Simulation summary

* Co₄PdNi₃ (C2/m), (010) surface, 3.8 Å thick layer: GGA-PBEsol net moment 1.26 μB/atom
* UAs2 (Pnma), (010) surface, 5.7 Å film: GGA-PBEsol net moment 0.44 μB/atom
* PuCu₂Si₂ (I4/mmm): r²SCAN (remark: not the ground state) net moment 1.01 μB/atom
* Ti₅Co₃Al₂ (P4/mmm): vdW-DF-C09 net moment 0.16 μB/atom
* Co₂Pd₂Ni (I4mm): HSE net moment 1.09 μB/atom
* Ta₈Pd, thin (100)-oriented layer, ~10 Å thick, outermost Ta replaced by Ti: r²SCAN (remark: doubtful) net moment 0.14 μB/atom
* TaVRuAl (F-43m): GGA-PBEsol net moment 0.71 μB/atom
* Fe2Mn (P-3m1): r²SCAN net moment 1.85 μB/atom
* Nb8Co (I4/mmm), (100) surface, 4.8 Å film: r²SCAN net moment 0.26 μB/atom
* PdNi4 (C2/m): rMS-RPBEl net moment 0.64 μB/atom
* MnFe₂CoNi₂ (P4mm), (110) surface, 5.2 Å thick layer: HSEsol net moment 2.27 μB/atom
* Li₃UO₄ (I4/mmm): PBEsol+U+SOC net moment 0.09 μB/atom
* FeNiSe₄ (P2₁/c): DFT-LDA net moment 0.00 μB/atom
* Ru₂Ag₃AuO₁₀ (Pmm2): HSE06+D3(BJ) (remark: doubtful: a missing or small moment may come from starting with too little spin, or none) net moment 0.00 μB/atom
* CoPtCuAl₅ (P4mm), (110) surface, 10.0 Å thick layer: GGA-PBEsol net moment 0.00 μB/atom
* Co₂CuPtNi₃ (P-1): HSE net moment 0.98 μB/atom
* Fe2CoNi4 (I4/mmm), (110) surface, 8.7 Å film: r²SCAN net moment 1.53 μB/atom
* MgNi₃ (P6₃/mmc), (10-10) surface, 8.9 Å thick layer: r²SCAN net moment 0.37 μB/atom
* Ti₅TaCo₆ (Cmmm), (010) surface, 12.5 Å thick layer: r²SCAN+rVV10 (remark: doubtful) net moment 0.32 μB/atom
* Ni2AuCu (I-4m2), (100) surface, 5.5 Å film: GGA-PBEsol (remark: doubtful) net moment 0.23 μB/atom
* Fe₃Co₂ (P4/mmm), (110) surface, 7.9 Å thick layer: GGA-PBEsol net moment 2.28 μB/atom
* PtFeO₂, thin (11-20)-oriented layer, thickness ≈ 8 Å, indices referred to the ordered cell, Co substituted for the outermost Fe: GGA-PBEsol net moment 0.37 μB/atom
* ThCr2Si2-type GdIr₂Si₂: GGA-PBEsol (remark: not the ground state) net moment 1.41 μB/atom
* LaCoO₃ (lanthanum cobaltite) (Pnma), (001) surface, 8.1 Å thick layer: HISS net moment 0.40 μB/atom
* Cs₄RuO₄ (I4/m), (100) surface, 12.8 Å thick layer: r²SCAN+D3(BJ) (remark: not the ground state) net moment 0.22 μB/atom
* FeCoNi₃ (Cmcm), (001) surface, 6.9 Å thick layer: HSE (remark: doubtful: the cells may be in different spin or electronic states, so their differences needn't come from the stated change) net moment 1.51 μB/atom
* InMnGaF₆ (P312), (11-20) surface, 5.4 Å thick layer: r²SCAN net moment 0.56 μB/atom
* BaSr₂FeSn₂O₉ (P-3m1): HISS net moment 0.27 μB/atom
* CoAg₂Cu (R3m), (11-20) surface, 5.4 Å thick layer: GGA-PBEsol net moment 0.44 μB/atom
* NiCu (P6₃/mmc), (10-10) surface, 6.4 Å thick layer: DFT-LDA net moment 0.19 μB/atom
* Fe3PtNi4 (P-1): HLE17 net moment 1.42 μB/atom
* Fe₄Co₄Ni₅ (I4/m), (100) surface, 4.5 Å thick layer: GGA-PBEsol net moment 1.74 μB/atom